{"compound": "gaseous InH3(OH2)", "system": "name: aquatrihydridoindium", "method": "ωB97M-V//ωB97X-D3(BJ)", "remark": "not checked against measurements", "IP_vert [eV]": 9.99, "adiabatic ionisation potential (AIP) for forming the cation as weakly bound fragments [eV]": 8.86, "adiabatic electron affinity (optimised anion fragmented but still loosely held together) [eV]": 0.47, "vertical detachment energy of the anion (weakly bound fragments) [eV]": 1.63}
{"compound": "gaseous Hf(NMe2)(OMe)", "system": "name: (dimethylamido)(methoxo)hafnium", "method": "CCSD(T)//ωB97X-D3(BJ)", "remark": "not checked against measurements", "IP_vert [eV]": 6.38, "adiabatic IP [eV]": 6.07}
{"compound": "gaseous HfF2(OH)2", "system": "name: difluorodihydroxohafnium", "method": "ωB97M-V//ωB97X-D3(BJ)", "remark": "not checked against measurements", "IP_vert [eV]": 12.20, "adiabatic IP [eV]": 11.44}
{"compound": "gaseous NiO(OH)", "system": "name: hydroxooxonickel", "method": "CCSD(T)//ωB97X-D3(BJ)", "remark": "not checked against measurements", "IP_vert [eV]": 10.66, "VEA [eV]": 2.98, "EA_ad [eV]": 3.02, "vertical detachment energy (VDE) of the anion [eV]": 3.11}
{"compound": "gaseous As(CF3)3", "system": "name: tris(trifluoromethyl)arsine", "method": "ωB97M-V//ωB97X-D3(BJ)", "IP_vert [eV]": 11.30, "adiabatic IP [eV]": 10.48}
{"compound": "gaseous Si(NMe2)3", "system": "name: tris(dimethylamido)silicon", "method": "r2SCAN-D4//ωB97X-D3(BJ)", "remark": "not checked against measurements", "IP_vert [eV]": 6.00, "adiabatic IP [eV]": 5.02, "VEA [eV]": -0.05, "EA_ad [eV]": 0.87, "vertical detachment energy (VDE) of the anion [eV]": 1.59}
{"compound": "gaseous CF3NO", "system": "name: trifluoronitrosomethane", "method": "PBE0-D3(BJ)//ωB97X-D3(BJ)", "IP_vert [eV]": 10.85, "adiabatic IP [eV]": 9.74}
{"compound": "gaseous Ti(NEtMe)", "system": "name: (ethylmethylamido)titanium", "method": "PBE0-D3(BJ)//ωB97X-D3(BJ)", "remark": "not checked against measurements; a ground state's spin is unsure", "IP_vert [eV]": 5.94, "first adiabatic ionization energy (cation relaxes to a rearranged structure) [eV]": 5.64, "VEA [eV]": 0.45, "EA_ad [eV]": 0.55}